Within ωB97M-V/SMD//B3LYP-D4, the aqueous cleavage of the Si-H bond of Si(OSiH3)(SiH3)(OH)-H (a cluster model of silicon with oxygen) by F⁻ (3 additional explicit H₂O, etchant at 1 mol L⁻¹, associative reaction path) (remark: this method missed its lab check) is found to have an electronic energy of the reactant complex relative to the isolated reactants of -45.8 kJ/mol, a ΔE_elec of TS1 (Si-F formation) vs. separated reactants of -40.3 kJ/mol, an electronic energy of the intermediate adduct with respect to the isolated reactants of -53.9 kJ/mol, an electronic energy of the second transition state relative to the separated reactants (Si-H breaks and 2 H transfers) of 8.5 kJ/mol and a relative electronic energy of the product complex (separated reactants set to zero) of -105.5 kJ/mol.
F⁻-induced Si–Si bond scission in the silicon model cluster Si(SiH3)2(OH)–SiH3 in water (3 additional explicit H₂O, etchant at 1 mol L⁻¹, associative reaction path) was studied in ωB97M-V/SMD//B3LYP-D4 (remark: this method missed its lab check), where its electronic energy of the reactant complex relative to the isolated reactants equals -47.4 kJ/mol, its ΔE_elec of TS1 (Si-F formation) vs. separated reactants equals -27.4 kJ/mol, its electronic energy of the intermediate adduct with respect to the isolated reactants equals -34.2 kJ/mol, its electronic energy of the second transition state relative to the separated reactants (Si-Si breaks and H transfer) equals 9.1 kJ/mol and its relative electronic energy of the product complex (separated reactants set to zero) equals -112.8 kJ/mol.
Si-N bond breaking in silicon nitride (modeled by the cluster Si(NHSiH3)2F-NHSiH3) by an aqueous HF/HOAc etchant (3 additional explicit water molecules, 1 M preassociated etchant, associative pathway) was studied in ωB97M-V/SMD//B3LYP-D4 (remark: this method missed its lab check), where its electronic energy of the reactant complex relative to the isolated reactants equals -34.1 kJ/mol, its ΔE_elec of TS1 (Si-F formation) vs. separated reactants equals -22.4 kJ/mol, its electronic energy of INT1 (adduct) relative to the isolated reactants equals -56.7 kJ/mol, its ΔE(TS2, H transfer) relative to separated reactants equals -56.3 kJ/mol, its electronic energy of the second reaction intermediate (adduct) measured from the reactants at infinite separation equals -90.6 kJ/mol and its electronic energy change from the isolated reactants to intermediate 3 (adduct) equals -92.1 kJ/mol.
the aqueous cleavage of the Si-O bond of Si(OH)2-O in the ring Si(OH)2O(SiH2O) (a cluster model of strained SiO2) by water (helped by H3PO4) (3 further explicit waters, etchant at 1 mol/L, associative path) was studied in ωB97M-V/SMD//B3LYP-D4 (remark: this method missed its lab check), where its electronic energy of the reactant complex relative to the isolated reactants equals -44.0 kJ/mol, its ΔE_elec of TS1 (Si-O formation) vs. separated reactants equals -38.1 kJ/mol, its electronic energy of the intermediate adduct with respect to the isolated reactants equals -55.5 kJ/mol, its E_elec of transition state TS2 (Si–O cleavage with 3-fold H transfer) relative to the sum of the isolated reactant energies equals -32.3 kJ/mol and its relative electronic energy of the product complex (separated reactants set to zero) equals -145.6 kJ/mol.
Within ωB97M-V/SMD//B3LYP-D4, the aqueous cleavage of the Si-N bond of Si(OH)-NH at a corner of the cage Si4(NH)6, whose other corners bear H (a cluster model of silicon nitride) by HF (3 further explicit waters, etchant at 1 mol/L, associative path) (remark: this method missed its lab check) is found to have an electronic energy of the reactant complex relative to the isolated reactants of -71.8 kJ/mol, a ΔE_elec of TS1 (Si-F formation) vs. separated reactants of -53.6 kJ/mol, an electronic energy of the intermediate adduct with respect to the isolated reactants of -109.7 kJ/mol, a ΔE_elec of the Si–N bond-breaking transition state TS2 vs. separated reactants of -100.4 kJ/mol and a relative electronic energy of the product complex (separated reactants set to zero) of -165.0 kJ/mol.
the cleavage of the Si–O bond by H3PO4 in water for the Si(OSiH3)2(OH)-OSiH3 cluster model of SiO2 (3 additional explicit H₂O, etchant at 1 mol L⁻¹, associative reaction path) was studied in ωB97M-V/SMD//B3LYP-D4 (remark: this method missed its lab check), where its electronic energy of the reactant complex relative to the isolated reactants equals -50.8 kJ/mol, its electronic energy of TS1 (Si–O bond formation and 2 H transfers) relative to the separated reactants equals 1.7 kJ/mol, its electronic energy of the intermediate adduct with respect to the isolated reactants equals -6.5 kJ/mol, its ΔE_elec of the Si–O bond-breaking transition state TS2 vs. separated reactants equals -6.9 kJ/mol and its relative electronic energy of the product complex (separated reactants set to zero) equals -40.7 kJ/mol.
the aqueous cleavage of the Si-Si bond of Si(OSiH3)3-SiH3 (a cluster model of silicon under its native oxide) by HF (3 additional explicit H₂O, etchant at 1 mol L⁻¹, associative reaction path) was studied in ωB97M-V/SMD//B3LYP-D4 (remark: this method missed its lab check), where its electronic energy of the reactant complex relative to the isolated reactants equals -20.1 kJ/mol, its electronic energy of TS1 (Si–F bond formation and 2 H transfers) relative to the separated reactants equals -5.2 kJ/mol, its electronic energy of INT1 (adduct) relative to the isolated reactants equals -15.8 kJ/mol, its E_elec of the Si–Si cleavage transition state TS2 relative to the sum of the isolated reactant energies equals 34.1 kJ/mol, its ΔE_elec of INT2 (bond broken, new group on the center) vs. separated reactants equals 18.9 kJ/mol and its ΔE(TS3, H transfer) relative to isolated reactants equals 21.2 kJ/mol.
Si–C bond scission in Si(CH3)2(OH)-CH3, a molecular model of low-k organosilicate glass, via acidic hydrolysis with H3O⁺ in water (3 more waters included explicitly, 1 mol dm⁻³ etchant, proceeds dissociatively) was studied in ωB97M-V/SMD//B3LYP-D4 (remark: this method missed its lab check; probably too high, as the hydronium must stay beside the bond), where its electronic energy of the reactant complex relative to the isolated reactants equals -34.9 kJ/mol, its electronic energy of the first transition state relative to the separated reactants (Si-C breaks and 2 H transfers) equals 103.5 kJ/mol, its electronic energy of the first intermediate relative to the separated reactants (with the bond broken and nothing in its place) equals 66.8 kJ/mol, its ΔE(TS2, H transfer) relative to separated reactants equals 72.0 kJ/mol, its electronic energy of the second intermediate relative to the separated reactants (with the bond broken and nothing in its place) equals 68.5 kJ/mol and its relative electronic energy of the product complex (separated reactants set to zero) equals -117.5 kJ/mol.